| formula | space group | system | method | remark | result |
|---|---|---|---|---|---|
| Al2GaPAs2 | Imm2 | +4.5% shear strain between [100] and [001] | DFT-LDA | - | hole mass (harmonic mean over directions) 0.232 m_e; energy relative to the unstrained cell 7.794 meV/atom; shear stress 2.571 GPa |
| zinc-blende Si0.5Ge0.5 | - | under uniaxial strain of -1.2% in the [001] direction | HSE06 hybrid DFT | - | volume 21 Å³/atom |
| FeIn5 | I4/mcm, no. 140 | - | PBEsol+DMFT | - | largest lasting moment of a d shell in the paramagnet 1.844 μB; largest instantaneous moment of a d shell 2.337 μB; mass enhancement of the quasiparticles 3.332 |
| vanadium(II) selenide | Cmcm, no. 63 | +3% [010] uniaxial strain, lateral dimensions fixed | LDA+U | - | net magnetic moment 0.0 μB/atom |
| C7H9NO2Se | P1, no. 1 | under uniaxial strain of +2.4% in the [001] direction | HSE06+D3 | - | theoretical smallest direct gap 5.222 eV; energy relative to the unstrained cell 0.501 meV/atom; uniaxial stress, positive in tension 0.654 GPa |
| Ba2CdZnO2S2 | P3m1 | - | TASK | - | mean electron effective mass 0.34 m_e |
| Mn3Cr5Fe3Si5 | R3m, no. 160 | +3% biaxial strain parallel to (0001) | DFT (PBEsol) | doubtful | spin polarisation near the Fermi level -44.67 %; largest spin moment on one atom 2.286 μB; energy relative to the unstrained cell 23.08 meV/atom; mean in-plane stress, positive in tension 10.87 GPa |
| TaFeNi2 | P4/mmm, no. 123 | - | DFT (PBEsol) | - | volume 12 Å³/atom |
| VMo2Si3C6 | P3m1 | - | PET-OMat-S (machine-learned potential) | - | formation energy 0.2 eV/atom |
| Y3Zn4Al2 | C2/m | - | PET-OMat-S (machine-learned potential) | - | lowest optical phonon at the zone centre (negative if imaginary) 46.09 cm⁻¹ |
| magnesium dicarbide | P42/mnm, no. 136 | +0.75% biaxial strain parallel to (110) | G0W0+BSE | - | binding energy of the lowest direct exciton 0.507 eV; refractive index at 589 nm with excitons 2.012 |
| Zr5Ni3 | P4/mmm, no. 123 | - | r2SCAN meta-GGA | - | density of states within about 0.2 eV of the Fermi level 0.989 states/eV per atom |